Calculated properties

- CaMnO2 [C2/c]: r2SCAN+U formation enthalpy -2.61 eV atom⁻¹
- Nb5N2 [P-1]: r²SCAN formation enthalpy -0.89 eV atom⁻¹